Task: estimate the PBEsol+DMFT result for a silicon substitutional on aluminum (Si(Al)) (next to 9 Al and 3 Co) in Al2Cu2Co in R3m (1 in 14).
Answer: largest lasting moment of a d shell in the paramagnet 0.478 μB and largest instantaneous moment of a d shell 1.503 μB

Task: estimate the DFT (r2SCAN) result for HfZr2ZnO in Cmc21.
Answer: density 8.808 g/cm³, mean distance to the nearest neighbour 2.372 Å, lattice constant a 3.387 Å, lattice constant b 11.14 Å, lattice constant c 8.836 Å and mean distance from Zr to its 2 nearest neighbours 2.293 Å